First-principles data

r²SCAN+rVV10 gives a zinc-blende AlSb(110)/proustite Ag$_{3}$AsS$_{3}$(11-20) stack a work of separation (WoS) of 0.76 J/m^2, a shortest film–substrate distance of 2.30 Å and an interfacial dipole energy of 0.34 eV.
r²SCAN+rVV10 gives P4/mmm BaNb4O6(001) on Fm-3m Pb(111) a work of separation (WoS) of 0.84 J/m^2, a shortest film–substrate distance of 3.05 Å and a Φ(film) − Φ(substrate) of -0.39 eV.
r²SCAN+rVV10 gives the interface between V(110) and Mo$_{2}$N(001) (anti-anatase type) (remark: this method failed its lab check) an interfacial cleavage energy of 5.03 J/m^2, a W$_{ad}$ (capped at 2γ_metal) of 5.03 J/m^2 and a contact angle (CA) of 44 deg.
r²SCAN+rVV10 gives the interface between Au(111) and PtSi(011) (MnP type) an interfacial cleavage energy of 2.28 J/m^2, a W$_{ad}$ (capped at 2γ_metal) of 2.28 J/m^2, a contact angle (CA) of 30 deg and an interface distance d$_{int}$ of 1.84 Å.